Simulation summary

DFT (r2SCAN) gives CeThN3 (R-3m) a mean atomic volume of 15.8 Å³/atom.